{"compound": "Sr2CuFeO3S(100) surface", "space_group": "P4/nmm, No. 129", "system": "t_film = 9.6 Å", "method": "r2SCAN", "surface energy [J/m2]": 0.94}
{"compound": "Ti3Cu2(101) surface", "space_group": "I4/mmm, No. 139", "system": "t_film = 12.0 Å", "method": "LDA", "remark": "doubtful: it includes the strain energy of another functional's geometry", "surface energy [J/m2]": 2.48}
{"compound": "Ca3Al2Si2(010) surface", "space_group": "Immm, No. 71", "system": "t_film = 4.5 Å", "method": "r2SCAN+rVV10", "surface energy [J/m2]": 1.00}
{"compound": "CoV(110) surface", "space_group": "Pm-3m, No. 221", "system": "t_film = 10.1 Å", "method": "optB88-vdW", "remark": "doubtful: it includes the strain energy of another functional's geometry", "surface energy [J/m2]": 2.49}
{"compound": "La3Te2S", "space_group": "P-3m1", "system": "(10-10) surface, 11.2 Å film", "method": "SevenNet-0 (machine-learned potential)", "surface energy [J/m2]": 0.68}
{"compound": "Ti3Zn2Ga(110) surface", "space_group": "P4/mmm, No. 123", "system": "t_film = 7.9 Å", "method": "SevenNet-l3i5 (machine-learned potential)", "surface energy [J/m2]": 1.35}
{"compound": "Ti2Al(010) surface", "space_group": "Pnma, No. 62", "system": "t_film = 9.0 Å", "method": "EAM (force field)", "surface energy [J/m2]": 1.22}
{"compound": "gamma-zirconium monohydride(101) surface", "space_group": "P4_2/mmc, No. 131", "system": "t_film = 10.8 Å", "method": "WC", "remark": "doubtful: it includes the strain energy of another functional's geometry", "surface energy [J/m2]": 1.69}